DFT results

At the DFT-HSE06 level, O vacancy in the vicinity of the a-InGaZnO₄/a-SiO₂ interface (model no. 2) (site in the amorphous InGaZnO₄ film, 1.2 Å off interface 1, bonds to 1 indium and 2 zinc) (remark: one site in one model; shallow levels aren't counted; the defect moves or rebonds away from this site; a nearby site is lower; a lower structure may be missing) shows a lowest-formation-energy charge state across the whole amorphous InGaZnO₄ band gap of 2 e.
At the TASK level, W on Ga's site near the interface of amorphous Al2O3 on amorphous InGaZnO4 (0.5 Å into the amorphous InGaZnO4 from interface 1) (remark: one site in one model; shallow levels aren't counted; includes a wider rearrangement of the stack) shows a lowest-formation-energy charge state across the whole amorphous InGaZnO₄ band gap of 3 e.